Calculated properties

Cd2PbSe3 (P3m1, no. 156) by PBEsol0 => calculated minimum direct band gap 2.448 eV
N3NbSr3 (Cmcm, no. 63), on the lattice of Ca3NbN3 by vdW-DF-cx => calculated minimum direct band gap 0.946 eV
Ca3SnF2 (Cmcm), at 1 GPa by optPBE-vdW => calculated minimum direct band gap 1.071 eV
Ba2CaSb2 (P-3m1, no. 164) by HSE06+SOC => calculated minimum direct band gap 1.016 eV